rev-vdW-DF2 gives the reaction Cu(hfac)2* → Cu(hfac)* + hfac* on Al-terminated θ-CuAl2(001) precovered with 10.9 H per nm² (1.83 nm² cell, hfac: hexafluoroacetylacetonate) (remark: the saddle has no imaginary mode on a rigid slab; the surface itself rearranges; the layer rearranges into a higher form than its reference, and a lower one may exist) a Cu-O distance in the transition state (breaking bond) of 2.87 Å, a net Bader charge on the adsorbate in the transition state of -4.97 e and a zero-point correction to the forward barrier of -0.01 eV.